DFT results

(100)-oriented PtCaH4 surface (No. 71), t_film = 7.7 Å
functional: TM
EA: 3.6 eV